DFT results

tetragonal AuO (space group No. 88) was studied in r2SCAN, where its density equals 12.39 g/cm³ and its cohesive energy equals 3.21 eV/atom.
Within r2SCAN, ScCuAl4 (space group P4/mmm) is found to have a volume of 15.7 Å³ per atom.
Within r2SCAN, cubic Al2NNiZr3 (space group No. 227) (spin-orbit: if heavy) is found to have a phonon-limited resistivity at 300 K along the best direction in r2SCAN, with any correction for spin-orbit coupling of 75.75 μΩ cm, a ratio of the highest to the lowest resistivity by direction in r2SCAN, with any correction for spin-orbit coupling of 1.00, a phonon-limited resistivity at 77 K by Ziman's formula in r2SCAN, with any correction for spin-orbit coupling of 8.69 μΩ cm, a rise of the phonon-limited resistivity with temperature at 300 K in r2SCAN, with any correction for spin-orbit coupling of 0.397 % per K, a Drude lifetime of the electrons at 300 K of 23.7 fs and a plasma energy in r2SCAN of 1.65 eV.
Within r2SCAN, LiCa2N8 (space group P4/mmm) is found to have a net moment of 0.00 μB per atom.
Within r2SCAN, the (011) surface of Te2Se (space group P21/c) is found to have a surface energy of 0.08 J/m².
trigonal Au3HPd (space group No. 156) was studied in r2SCAN, where its root-mean-square Fermi velocity equals 12.07 10⁵ m/s, its plasma frequency along a equals 8.28 eV, its plasma frequency along b equals 8.28 eV and its plasma frequency along c equals 7.10 eV.
monoclinic BiGaO3 (space group No. 7) was studied in r2SCAN, where its density equals 8.32 g/cm³, its energy above competing phases equals 28 meV/atom and its cohesive energy equals 4.40 eV/atom.
Within r2SCAN, NiTeS (space group Pnma) is found to have an energy of formation of -0.27 eV per atom.